short-circuited CoSi2/o-Hf0.5Zr0.5O2/CoSi2 heterostructure (polar Pca2_1 phase, Si-terminated electrodes, all layers (001)-oriented), 8 cation planes thick, ordered alloy, fluorite-type CoSi2 strained to fit the film, abrupt single-domain model, polarization counted from cubic fluorite, with 1/2 O removed and 1/2 F added for each outermost cation at its top interface, polarized away from the top interface by RPBE on r2SCAN+rVV10 geometries (remark: not checked against measurements; the electrode is strained by up to 5.1%; includes any change in the interface's reconstruction) => energy change from the stoichiometric interface (relative to O2 and F2 at 0 K, uncorrected) 0.55 eV per O replaced
(001)-oriented polar orthorhombic Hf0.5Zr0.5O2 film (space group Pca2_1) between two short-circuited RuAl(110) electrodes, 8 cation planes thick, ordered alloy, CsCl-type RuAl strained to fit the film, abrupt single-domain model, polarization counted from cubic fluorite, with 1/2 O removed and 1/2 F added for each outermost cation at its top interface, polarized toward the top interface by r2SCAN+rVV10 (remark: not checked against measurements; includes any change in the interface's reconstruction) => energy change from the stoichiometric interface (relative to O2 and F2 at 0 K, uncorrected) -0.26 eV per O replaced